DFT results

Ba2GeO4 (#139), (001) face, 12.9 Å slab; DFT (r2SCAN); electron affinity 0.5 eV
HgGeS (#156), (11-20) face, 10.7 Å slab; MS1; electron affinity 4.2 eV
Bi2BaO4 (#166), two-dimensional structure, 1L; HSE06+D3; electron affinity 1.2 eV
AgRbS3, film, in (001) orientation,, thickness: approx. 10 Å, indexing: ordered cell; hybrid DFT (HSE06); electron affinity 2.8 eV
ZnLiNaO2 (#12), (100) face, 21.1 Å slab; SCAN+rVV10; electron affinity 2.0 eV
TlI3 (#62), (001) face, 4.8 Å slab; HSE12; electron affinity 3.8 eV
ThTlTe2Br (P21/m), (001) surface, 9.1 Å film; DFT (r2SCAN); electron affinity 3.9 eV
BiSc2SbO8 (#65), (010) face, 10.4 Å slab; DFT-PBEsol; electron affinity 6.8 eV
Al2InBAs4 (#160), (11-20) face, 7.9 Å slab; DFT (r2SCAN); electron affinity 4.0 eV
Sn2Pb3Se2Te3 (#12), (100) face, 19.1 Å slab; hybrid DFT (HSE06); electron affinity 3.9 eV
Mo3W2S9Se, two-dimensional structure; DFT-PBEsol (remark: doubtful); electron affinity 3.9 eV
Rb2TeAt6 (#87), (101) face, 20.2 Å slab; MS1; electron affinity 4.2 eV
Hf2ZrS4Te2 (C2/m), sheet, 1 layer; rVV10; electron affinity 5.1 eV
SrTe2 (#140), (100) face, 3.5 Å slab; DFT-PBEsol; electron affinity 3.7 eV
W2S3Te (#8), two-dimensional structure, 1L; r2SCAN-L (remark: doubtful); electron affinity 4.2 eV
Ga3InPAs3 (#160), (11-20) face, 4.0 Å slab; HSEsol+SOC; electron affinity 3.5 eV
K2TeSe3 (#14), (001) face, 18.8 Å slab; DFT (r2SCAN); electron affinity 3.4 eV
RuOsP4 (#10), (110) face, 5.0 Å slab; HSEsol+SOC; electron affinity 4.5 eV
wolframite WNiO4, (110) face, 10.6 Å slab; SCAN+rVV10 (remark: not the ground state); electron affinity 6.2 eV
Cd3Mg2S4Se (#160), (11-20) face, 8.2 Å slab; HSE12s; electron affinity 3.6 eV
SnIn2SrO6, film, in (11-20) orientation,, thickness t ≈ 11 Å (ordered-cell indices), Se substitution at the outermost O sites; WC; electron affinity 4.6 eV
Al2InAs3 (#31), (010) face, 12.4 Å slab; PBEsol+D3; electron affinity 4.0 eV
HgZn2Se2Te (P3m1), (11-20) surface, 6.3 Å film; DFT (r2SCAN); electron affinity 4.0 eV
Zn2MgS2Se (#44), (100) face, 9.7 Å slab; DFT-PBEsol; electron affinity 3.6 eV
β-As2Te3, two-dimensional structure, 1L; MS2; electron affinity 4.2 eV
ZnCdMgSe3 (#186), (10-10) face, 3.6 Å slab; HISS; electron affinity 3.1 eV
InScN2 (#156), (11-20) face, 7.1 Å slab; HISS; electron affinity 2.8 eV
BiF2Cl (#63), (001) face, 7.2 Å slab; vdW-DF3-opt1; electron affinity 4.9 eV
InSc2N3 (#59), (010) face, 4.5 Å slab; DFT (r2SCAN); electron affinity 2.3 eV
pseudo-scheelite CsO4I, (001) face, 21.6 Å slab; r2SCAN+rVV10; electron affinity 4.3 eV
VCl3 (#12), two-dimensional structure, 1L; r2SCAN+D3(BJ) (remark: doubtful); electron affinity 6.1 eV
MoWS3Se, V(Se)^{0} defect in a sheet, periodic cell with 36 atoms; DFT-PBEsol (remark: doubtful); electron affinity 4.7 eV